Computed values

- monoclinic AgTlRbF6 (space group C2): r²SCAN formation energy -1.99 eV/atom